First-principles data

We ran DFT (r2SCAN) on trigonal Al₁₂Cu₇La₂ (P3̄) and found that its calculated Eg is 0.00 eV. When rhombohedral Pu₃LiNa₃S₈ (R3̄m) is calculated with r2SCAN shifted to the HSE06 gap, the zero-frequency electronic refractive index is 2.53, the high-frequency dielectric constant ε∞ is 6.43, the RI at 589 nm is 2.63, the birefringence in the long-wavelength limit is 0.479, the 589 nm birefringence is 0.577 and the absorption threshold for vertical transitions at α = 1 μm⁻¹ is 1.56 eV. When triclinic Mn₆O₅F₇ (P1) is calculated with r2SCAN+U, the energy above the hull (EAH) is 53 meV/atom and the crystallographic density Dx is 4.38 g cm⁻³. We ran DFT (r2SCAN) on orthorhombic Sn₃NiLa₂ (Pmm2) and found that its nearest-neighbour Ni–Sn distance is 2.48 Å, its distance between nearest tin atoms is 2.83 Å, its nearest-neighbour La–Ni distance is 3.21 Å and its nearest-neighbour La–Sn distance is 3.28 Å. We ran r2SCAN+rVV10 on orthorhombic CuBaP (Cmcm) and found that its imaginary part of the dielectric constant due to interband transitions at 0.5 eV is 6.2, its imaginary part of the dielectric constant due to interband transitions at 0.75 eV is 5.5, its imaginary part of the dielectric constant due to interband transitions at 1 eV is 4.8, its imaginary part of the dielectric constant due to interband transitions at 1.25 eV is 4.3, its imaginary part of the dielectric constant due to interband transitions at 1.5 eV is 7.2 and its imaginary part of the dielectric constant due to interband transitions at 2 eV is 7.3. We ran r2SCAN+rVV10 on monoclinic PaBi₂Rb₂S₆ (C2/m) and found that its electron effective mass for density of states calculations is 2.3 m0, its conduction-band effective DOS at 300 K is 8.7e+19 cm^-3, its CB1–CB2 separation within the CBM spin channel is 0.08 eV, its exchange splitting between the conduction band minima of the two spin channels is 0.03 eV, its density of states effective mass of holes is 17 m0 and its valence-band effective DOS at 300 K is 1.8e+21 cm^-3. We ran DFT (r2SCAN) on tetragonal AlAgAu₂ (I4/mmm) and found that its electric field gradient Vzz at Al is 0.18 ×10²¹ V/m², its EFG asymmetry parameter η at the Al site is 0.01, its absolute value of eQV_zz/h at the aluminum nucleus is 0.626 MHz and its highest Al NQR frequency is 0.188 MHz. We ran r2SCAN+rVV10 on monoclinic Sn₂InLaBr₈ (P2/m) and found that its nearest-neighbour Sn–Br distance is 2.88 Å, its nearest-neighbour La–Br distance is 2.94 Å and its nearest-neighbour In–Br distance is 3.17 Å. We ran DFT (r2SCAN) on orthorhombic ScMgRbO₃ (Cmcm) and found that its enthalpy of formation is -2.91 eV/atom. We ran r2SCAN+rVV10 on monoclinic PtY₄Te₂S (P2/m) and found that its density of electronic states at εF is 0.49 per eV per atom. When tetragonal GaNi₆Zr (P4/mmm) is calculated with DFT (r2SCAN), the intraband plasma frequency is 2.89 eV, the square root of the mean-square Fermi velocity is 2.63 ×10⁵ m/s, the ρλ is 20.6 ×10⁻¹⁶ Ω m², the min. plasma freq. is 2.79 eV, the maximum plasma frequency is 2.94 eV and the best-axis ρλ is 19.6 ×10⁻¹⁶ Ω m². We ran DFT (r2SCAN) on Rb4RhO4 (I4/m) and found that its Rb 4p orbital occupancy per atom is 5.9, its band center ε_4p − E_VBM of occupied Rb states is -10.75 eV, its Rh 4d orbital occupancy per atom is 7.0, its band center ε_4d − E_VBM of occupied Rh states is -3.29 eV, its O 2p orbital occupancy per atom is 5.1 and its band center ε_2p − E_VBM of occupied O states is -2.00 eV. We ran DFT (r2SCAN) on tetragonal Au₅Y₄Sr (P4/mmm) and found that its hyperbolic bandwidth is 0.00 eV and its ⟨ε2^inter⟩ (800–2500 nm) is 31. When orthorhombic InMnSr₂Te₅ (Cmc2₁) is calculated with r2SCAN+rVV10, the saturation magnetisation μ_0M_s is 0.16 T and the spin polarization of the density of states at the Fermi level is 71 %. When Ba3LaIrO6 (R-3c) is calculated with r2SCAN shifted to the HSE06 gap, the RI at 589 nm (polarization ⊥ c) is 2.17 and the index of refraction for c-polarized light (589 nm) is 2.30. We ran DFT (r2SCAN) on YZr5In6 (Immm) and found that its volume is 22.6 Å3/atom. We ran r2SCAN+rVV10 shifted to the HSE06 gap on triclinic C₁₂H₁₆N₂O₃ (P1̄) and found that its absorption threshold for vertical transitions at α = 1 μm⁻¹ is 5.52 eV, its calculated optical absorption onset relative to Eg is 0.11 eV, its absorption threshold for vertical transitions at α = 10 μm⁻¹ is 5.58 eV, its coefficient of direct absorption for 589 nm light is 0.00 per μm and its theoretical maximum power conversion efficiency of a 0.5 μm thick solar cell from direct absorption is 0.0 %. We ran r2SCAN+U shifted to the HSE06 gap on Bi2CoMnO6 (C2/c) and found that its calculated optical absorption onset relative to Eg is 0.56 eV, its absorption threshold for vertical transitions at α = 10 μm⁻¹ is 2.94 eV, its coefficient of direct absorption for 589 nm light is 0.00 per μm and its theoretical maximum power conversion efficiency of a 0.5 μm thick solar cell from direct absorption is 9.3 %. When orthorhombic CuLaGe₃ (Cmmm) is calculated with DFT (r2SCAN), the absorption cross section per unit volume of a small sphere in water from 400 to 700 nm is 16 μm²/μm³ and the absorption cross section per unit volume of a small sphere in water from 700 to 1350 nm is 4.4 μm²/μm³. We ran r2SCAN+rVV10 on tetragonal OsCs₂I₂Cl₄ (I4/mmm) and found that its enthalpy of formation is -1.29 eV/atom. When cubic CrIn₃F₆ (Fm3̄m) is calculated with r2SCAN+U, the energy above the hull (EAH) is 94 meV/atom and the crystallographic density Dx is 4.82 g cm⁻³. When orthorhombic RbClO₂ (Cmcm) is calculated with DFT (r2SCAN), the splitting of the top two valence bands is 0.17 eV. We ran DFT (r2SCAN) on Cd(HF)(AsF6)2 (P21/c) and found that its electron effective mass for density of states calculations is 0.72 m0, its conduction-band effective DOS at 300 K is 1.5e+19 cm^-3, its energy separation to the next conduction band is 0.98 eV, its density of states effective mass of holes is 25 m0, its valence-band effective DOS at 300 K is 3.1e+21 cm^-3 and its splitting of the top two valence bands is 0.00 eV. When rhombohedral VIn₃Tl₃Br₈ (R3̄m) is calculated with hybrid DFT (HSE06), the calculated Eg is 2.09 eV.